Simulation summary

PBEsol on r²SCAN geometries predicts that interstitial In in amorphous Ru72B28 (relaxation started from the biggest holes in the network, averaged over sites) (remark: the same calculation in r2SCAN missed its lab check; a learned potential made the glass; other atoms move most in some hops; single hops understate the barrier to diffusion) has a migration barrier of the lowest-energy single hop, relative to its starting site of 2.33 eV.
DFT (r2SCAN) predicts that an O atom (bonded to 4 In; 3.39 Å from the defect) at an O vacancy (charge +2; the missing O was bonded to 4 In; nearest metals In at 2.0 Å, In at 2.6 Å, In at 2.6 Å, In at 2.7 Å and In at 3.6 Å) in a-In–Ga–Zn–O with cation ratio In:Ga:Zn = 4:1:1 (remark: not checked against measurements; a learned potential made the glass; includes a lasting rearrangement of the glass; without the cell's charged background, about 0.2 eV higher per unit of positive charge; with the core hole its sign may differ) has an initial-state O 1s core-level shift (CLS) from the mean O binding energy in the defect-free film of 0.23 eV and an O 1s BE shift (initial state only, same atom, defective minus pristine) of -0.08 eV.
TASK predicts that an N vacancy near the interface of Si3N4 on the polar faces of Al0.25Ga0.75N (5.0 Å into the amorphous Si3N4 from interface 1, the metal face, (0001), of Al0.25Ga0.75N against Si3N4, at a site bonded to 3 Si) (remark: one site in one model; one charge is only metastable; the glass itself may hold the carrier; includes a wider rearrangement of the stack; the carrier is trapped on other atoms nearby; the same calculation in HSE06 missed its lab check) has an Et − Ev (+2/+1), Al0.25Ga0.75N of 0.24 eV.
HISS predicts that an aluminum–tellurium defect pair (Al(Si)–Te(Si)) in diamond cubic Si (Fd-3m, cubic) (spin-polarized, total moment 0 μB at charge state +1 and 1 μB at charge state 0) (remark: depends on the cell's size; such values missed their lab check) has an E_rel (q = +1, from the q = 0 geometry) of 0.03 eV, a S (q = +1, from the q = 0 geometry) of 1.5, an effective phonon energy at charge +1, +1/0 configuration coordinate of 20 meV, an E_rel (q = 0, from the q = +1 geometry) of 0.02 eV, a S (q = 0, from the q = +1 geometry) of 1.3 and an effective phonon energy at charge 0, +1/0 configuration coordinate of 18 meV.